With DFT (r2SCAN), we obtain for the Va_Ga–S_As pair in zinc-blende GaAs (N↑ − N↓ equivalent to 1 μB at q = -1 and 0 μB at q = -2) (remark: from an extrapolated curve; such barriers missed their lab check, and real ones can be far lower) a classical hole capture barrier at charge -2 from the configuration coordinate diagram of 0.28 eV.
With transition-state theory on r2SCAN+rVV10, we obtain for an individual Cr atom on the (110) surface of Ta (remark: this method missed its lab check on barriers) a single-path hopping rate in the most favorable direction at 25 °C of 7.5e+07 s⁻¹, a single-path hopping rate in the most favorable direction at 100 °C of 5.7e+08 s⁻¹, a single-path hopping rate in the most favorable direction at 250 °C of 5.8e+09 s⁻¹ and a single-path hopping rate in the most favorable direction at 400 °C of 2.1e+10 s⁻¹.
Calculations on the Zn_Sn–N_O pair in rutile SnO2 (charge -2, spin 1/2, about C2v symmetry, nucleus: N with 1 Zn at 2.06 Å and 2 Sn at 2.08 Å, part of the defect and with the most spin) with PBEsol on HSE06 geometries yield a ¹⁴N isotropic hyperfine coupling constant of 20.6 MHz, a dipolar hyperfine coupling T of ¹⁴N (A∥ = A_iso + 2T) of 38.4 MHz, a ¹⁴N nuclear quadrupole coupling constant of 3.75 MHz and a net unpaired spin inside the atomic Voronoi polyhedron of 0.885 electrons.
Calculations on the reaction Zn(OCH3)* + F* + CH3OH(g) → Zn(OCH3)2* + HF(g) at the added Zn atom (originally bonded to 5 F) on ZnF2(110) with a single extra ZnF2 formula unit (1.65 nm^2 surface supercell) with RPBE//r2SCAN+rVV10 (remark: not checked against measurements) yield a ΔE_rxn for the ligand-uptake step of 0.46 eV.
With DD-PBE0 on HSE06 geometries, we obtain for the Va_O–Ba_Hf pair in baddeleyite-type HfO2 (charge -3, spin 1/2, on the O site with 3 Hf at a mean 2.08 Å, about C1 symmetry, nucleus: Ba with 7 O at 2.39 to 3.08 Å, part of the defect, 3.39 Å from the atom with the most spin) a Ba-137 NQCC of -116 MHz and a net unpaired spin inside the atomic Voronoi polyhedron of 0.024 electrons.
With hybrid DFT (HSE06), we obtain for the Zn_Al–Cl_O pair in sapphire (Al2O3) (charge +1, spin 1/2, about C1 symmetry, nucleus: Al with 6 O at 1.82 to 2.01 Å, 1.87 Å from the atom with the most spin) (remark: the isotropic part lacks core polarization) a ²⁷Al Fermi contact coupling A_iso of -26.7 MHz and a ²⁷Al dipolar hyperfine coupling b (A∥ = a_iso + 2b) of 1.10 MHz.
Calculations on the reaction Hf* + 4 F* + 4 HI(g) → Hf vacancy + HfI4(g) + 4 HF(g) at a top Hf atom (originally bonded to 6 F) on amorphous HfOF2 (1.39 nm² cell) with ωB97M-V//r2SCAN+rVV10 (remark: r2SCAN+rVV10 missed its lab check on which materials etch; one site of one small amorphous model) yield an overall reaction energy, normalized per atom removed of 4.42 eV.
Calculations on NaCl-type MgO with 2 Ti on Mg sites and 2 vacant Mg sites in 16 formula units (lowest-energy configuration located, stress-free, space-group symmetry C2/m, apc ≤ bpc ≤ cpc, clamped single domain at 0 K) with r2SCAN+rVV10 with PBEsol's Born charges and ε∞ (remark: this method missed its lab check; r2SCAN+rVV10 misses the rise in permittivity seen in real (Be,Mg)O films) yield an average static permittivity ⟨εs⟩ of 15.0, a static κ along the a axis of 17.8, a static relative permittivity along the b axis of 15.5 and a c-axis static dielectric constant of 11.9.
Calculations on the S_Si–C_Si pair in c-Si (lowest-energy structure taken separately for each charge) with DD-r2SCAN yield a relaxation volume ΔV_rel of the +1 charge state, Fermi energy at the valence band edge of -16.5 Å³, a relaxation volume in charge state +1 with the Fermi level at the conduction band minimum of -19.2 Å³, a strain derivative of the defect formation energy, dE_f/dε, for biaxial tension in the (001) plane, q = +1, EF at the VBM of 129 meV/%, a rate of change of the formation energy with uniaxial-stress tensile strain along [110], q = +1, Fermi energy at the valence band edge, lowest value over orientations of -11 meV/% and an upper limit over orientations of the formation energy vs. tensile strain slope, uniaxial stress along [110], charge +1, Fermi energy at the valence band edge of 131 meV/%.
With DFT (LDA), we obtain for the 8-formula-unit BaTiO3 perovskite supercell with 1 Zn substituted for Ba (fully optimized at 0 GPa, space group P4mm, pseudocubic axes chosen so that a ≤ b ≤ c) (remark: not checked against measurements; includes local shifts around the defects) a site-averaged Ti polar displacement δa of 0.000 Å, an average polar displacement of Ti along b of 0.000 Å and an average c-axis polar displacement of titanium atoms of 0.188 Å.
With DFT (r2SCAN), we obtain for an O atom (bonded to 2 Ga and 1 Zn; 2.35 Å from the defect) at interstitial H (charge -1; as a hydroxyl; nearest metals Ga at 2.4 Å, Ga at 2.6 Å, Zn at 2.7 Å, Ga at 2.8 Å and Ga at 2.8 Å) in amorphous Ga-Zn oxide (Ga:Zn = 1:1) (remark: such values missed their lab check; a learned potential made the glass; metals trap two of the electrons) a ¹⁷O NMR quadrupolar coupling parameter C_Q of 4.39 MHz and a η (EFG) of 0.39.
Calculations on the point defect Os_Ga in beta-Ga2O3 (charge +1, spin 1, on the Ga site with 6 O at a mean 2.00 Å, about Cs symmetry, nucleus: Ga with 4 O at 1.82 to 1.90 Å, 3.36 Å from the atom with the most spin) with hybrid DFT (HSE06) (remark: the isotropic part lacks core polarization) yield a smallest-magnitude principal value of the ⁶⁹Ga hyperfine tensor of 21.2 MHz, a ⁶⁹Ga A-tensor eigenvalue of intermediate magnitude of 21.3 MHz and a ⁶⁹Ga principal hyperfine coupling constant (largest in magnitude) of 26.7 MHz.
Calculations on Si on Zr's site next to Si on Zr's site in monoclinic ZrO2 (P21/c) (charge 0, C1 symmetry, atom: the defect's Si with the longer distance to its nearest O, with 6 O as neighbours) with DFT (r2SCAN) yield an on-site force constant along the stiffest axis (all other atoms fixed) of 24.6 eV/Å², an on-site force constant along the intermediate principal axis (all other atoms fixed) of 22.0 eV/Å² and an on-site force constant along the softest direction (all other atoms fixed) of 16.3 eV/Å².
With DD-RSH-CAM, we obtain for the point defect Mn_Ga in ordered Ga0.125Al0.875N (Cm) (alloy with ordered site occupancies) (remark: this method missed its lab check on levels) a photoluminescence linewidth at 300 K for recombination of a conduction-band electron with the defect in charge state 0 of 0.68 eV.
Calculations on interstitial hydrogen in amorphous indium tungsten oxide (In:W = 14:1) (defect charge -1, H bridging two In at 1.72 and 2.43 Å, H to nearest O 2.18 Å) with DFT (r2SCAN) (remark: a learned potential made the glass; this method's wavenumbers just missed their lab check) yield a highest harmonic wavenumber of H of 1765 cm^-1 and a H Bader charge of -0.30 e.
Calculations on the band of the O-H stretch of weakly hydrogen-bonded OH bonded to two Zn (one mode per cell) at the reacting site after the step O-H* + TiCl4 → O-TiCl3* + HCl on amorphous InGaZnO4 with 6.9 OH per nm² (1.2 nm² cell) with r2SCAN+rVV10 (remark: not checked against measurements; one small patch, and a learned potential made the glass; the product may have lower forms) yield an IR intensity per cell with the field normal to the surface of 20 km/mol.
With DFT (r2SCAN), we obtain for W substituting for Ti at the coincidence interface of C54 TiSi2(001) with Si-terminated 3C-SiC(111) (substituting for Ti 0.8 Å from the interface plane, one solute atom per 0.59 nm², matched at 3:7 surface cells, rotated by 10.7°, SiC strained by 1.6% and 1%, with a the shortest axis and c the longest) (remark: not checked against measurements; an idealized interface, with no sites tried inside the SiC) a segregation energy relative to a substitutional site in bulk TiSi2 (negative = favorable segregation) of 0.92 eV.
Calculations on the reaction TiCl3* → TiCl2* + Cl* on Si/Ti-terminated Ti5Si3(0001) with RPBE//rev-vdW-DF2 (remark: the program warned about an electronic state) yield an activation barrier relative to the adsorbed reactant of 0.43 eV.
With HISS, we obtain for a vacancy of O next to a vacancy of Zr in HfZrO4 (Pc) (on the O site with 1 Hf + 2 Zr neighbours at a mean 2.11 Å, net spin 1 μB at charge -1 and 0 μB at charge -2) (remark: one charge is never the lowest (negative U); the host also self-traps holes; such barriers missed their lab check, and real ones can be far lower) a Marcus barrier for valence-band hole capture by the -2 charge state of 0.02 eV.
With PBE0-D3(BJ)//ωB97X-D3(BJ), we obtain for TiH3Cl + AlH3 → TiH4 + AlH2Cl (gas-phase ligand exchange) (remark: not checked against measurements) an enthalpy change of the reaction at 298 K of 53.3 kJ mol⁻¹.
With DFT (LDA), we obtain for cubic zinc-blende Al0.67Sc0.33N with 2.08% of the cations substituted by Zn and 2.08% by Hf (stress-free, Al30Sc16HfZnN48 SQS supercell, one configuration) (remark: not checked against measurements) an a of 4.510 Å.
With DFT (r2SCAN), we obtain for the Va_Al–O_As pair in zinc-blende AlAs (F-43m) (defect charge 0, point group C3v) (remark: the ground state's spin is unsure) a mean bond length d_O–Al from the defect O to its 3 nearest Al atoms (64-atom host supercell, 1×1×1 k-mesh) of 1.921 Å and a total spin magnetic moment of 2 μB.
Calculations on the band of the bend of OH bonded to Si (mixed with the Si-O stretch of OH bonded to Si; motion of the slab's own bonds; one mode per cell) at the reacting site before the step O-H* + Hf(OEt)4 → O-Hf(OEt)3* + EtOH on SiO2(101) (α-cristobalite, 4.9 single silanols/nm²) (supercell cross-section 1.6 nm²) with DFT (PBEsol) (remark: not checked against measurements; rough, from few k-points) yield an in-plane IR intensity per cell (x + y) of 110 km/mol.
Calculations on the attack by the O atom of aqueous NH2OH on SiO2 (modeled by the Si(OSiH3)2F-OSiH3 cluster) with rupture of the Si–O bond (associative pathway, 3 additional explicit waters, etchant concentration 1 mol/L) with ωB97M-V/C-PCM//B3LYP-D4 (remark: this method missed its lab check; in ωB97M-V/SMD it lies below a neighboring minimum, so is no barrier from that side) yield a ΔG of TS2 vs. separated reactants (H transfer, 25 °C) of 81.8 kJ mol⁻¹ and a ΔG(TS3, Si–O cleavage) vs. separated reactants at 25 °C of 78.2 kJ mol⁻¹.
With harmonic transition-state theory on rev-vdW-DF2, we obtain for the reaction HBr* → Br* + H* on Al-terminated Al3Ti(110) precovered with 8.6 Br per nm² (1.4 nm² cell) (remark: this method missed its lab check on clean surfaces' barriers; the layer has a lower arrangement that the search missed; the surface itself rearranges; counts from the reactant's rearranged layer; may include a further rebuilding of the surface) a log10 γ (reaction probability per gas-phase collision with the surface, no blocking by the layer, 300 °C) of -9.0.
With HSE06+D3(BJ), we obtain for an S vacancy with added NH near the interface of amorphous Al2O3 on monolayer MoS2 (1.5 Å into the monolayer MoS2 from interface 1) (remark: one site in one model; the passivant doesn't stay bonded at the defect) a net spin polarization N↑ − N↓ in charge state +1 of 1 μB and a largest Hirshfeld-projected spin on any one atom, an N atom, charge state +1 of 0.33 μB.
Calculations on the point defect Pt_i in wurtzite CdS (P63mc) (growth conditions chosen to minimise the dopant's formation energy, Pt chemical potential -0.14 eV referenced to the element) with r2SCAN+rVV10 with HSE06 band edges (remark: a lower state may be missing; not checked against measurements) yield an energy of formation for net charge +2 with the electron chemical potential at the VBM of 0.60 eV, an energy of formation for net charge +1 with the electron chemical potential at the VBM of 1.11 eV, an energy of formation for net charge 0 with the electron chemical potential at the VBM of 1.98 eV and a formation energy (EF = Eg/2) of 1.98 eV.
With PBEsol ΔSCF on r2SCAN+rVV10 geometries, we obtain for a surface Mg atom (bonded to H and 5 O; level with the adsorbate-free surface's top heavy atom) beside intact adsorbed SiH2(NEt2)2 on bare MgO(100) (coverage 0.57 per nm²) (remark: its lab check passed, but had no case like this; its calibration, in a metal, may not carry over) a Mg 2p3/2 core ionization energy (relative to the vacuum level of the surface with no adsorbate, calibrated using one experimental peak) of 53.53 eV.
With hybrid DFT (HSE06), we obtain for polar orthorhombic (Pca21) Hf0.25Zr0.75O2 with Ga on 12.5% of the cation sites and compensating vacancies on 3.12% of the O sites (stress-free, one quasi-random Zr21Hf7Ga4O62 cell) (remark: the polar phase is strongly distorted) a mean static dielectric constant at fixed strain of 26.8, an ε11^S (static, a = long axis) of 20.1, a low-frequency dielectric constant along [010], clamped cell of 27.3 and a clamped static relative permittivity along the polar axis c of 33.2.
Calculations on a C atom (in C2H6In; bonded to 3 H and In; one of 2 alike) of the adsorbed product of the step O-H* + InMe3 → O-InMe2* + CH4 on Si0.5Ge0.5(100) with OH and H coadsorbed at the Si and Ge sites, respectively, of every dimer, on alternate sides of the row (0.82 nm⁻² coverage) with PBEsol ΔSCF on r2SCAN+rVV10 geometries (remark: not checked against measurements; one random arrangement of the alloy; the product may have lower forms) yield a C 1s BE shift relative to C coordinated to 3 H and one In in trimethylindium (TMI) vapor of -0.87 eV.
With HSE06 on r2SCAN geometries, we obtain for an O atom (bonded to 2 In, 1 Ga and 1 Zn; 2.78 Å from the defect) at an O vacancy holding one H (charge +1; as H on metal; the missing O was bonded to 1 In, 1 Ga and 1 Zn; nearest metals Zn at 1.9 Å, In at 2.2 Å, In at 3.0 Å, Zn at 3.1 Å and Zn at 3.1 Å) in non-crystalline In–Ga–Zn oxide with [In]:[Ga]:[Zn] = 2:1:3 (remark: such values missed their lab check; a learned potential made the glass; includes a lasting rearrangement of the glass; the sign means little, as η is near 1) a ¹⁷O NMR quadrupolar coupling parameter C_Q of 1.80 MHz.
With r2SCAN+rVV10, we obtain for a single Mg adatom at a type-A step edge (square microfacet) of Au(111) (remark: this method missed its lab check on barriers; the adatom is metastable, as it's lower once it enters or rearranges the surface) an energy barrier for adatom hops across the upper terrace of 0.069 eV, an activation energy for adatom hopping along the foot of the step of 0.425 eV, an activation energy for hopping down over the step edge, starting at the upper edge of 0.303 eV, an ESB for a descending hop (descent transition state relative to terrace transition state) of 0.260 eV, a descent saddle-point energy for the exchange mechanism, relative to the upper-edge adsorption site of 0.044 eV and an EES (exchange), descent saddle relative to terrace saddle of 0.001 eV.